r²SCAN+rVV10 gives SiSeS (P21/c) (at 300 K) a median phonon group velocity (heat-carrying modes, κ_max direction) of 1.8 km/s and a median heat-carrier lifetime in the most thermally conductive direction of 12 ps.